First-principles data

According to r²SCAN on HSE06 geometries, the beryllium–magnesium complex (Be_{Si}–Mg_{Si}) in 4H-SiC (4H polytype, charge 0, spin 1, on the hexagonal site of Si and the hexagonal site of Si, about C1 symmetry, nucleus: C with 3 Si at 1.86 to 1.90 Å, 5.52 Å from the atom with the most spin) (remark: may be spin-contaminated; in a test radical the isotropic part was over 25% off the all-electron value) has a ¹³C isotropic hyperfine parameter a_iso of -25.6 MHz and a ¹³C anisotropic hyperfine parameter b (A∥ = a + 2b) of -12.2 MHz. According to PBEsol on HSE06 geometries, substitutional hafnium in cubic diamond (C) (charge +1, spin 1/2, about Cs symmetry, nucleus: C with 4 C at 1.49 to 1.58 Å and 1 Hf at 2.54 Å, 1.49 Å from the atom with the most spin, mean of 2 alike) has a ¹³C isotropic hyperfine parameter a_iso of -2.97 MHz, a ¹³C anisotropic hyperfine parameter b (A∥ = a + 2b) of 2.95 MHz and a Voronoi spin population of the atom of 0.020 electrons.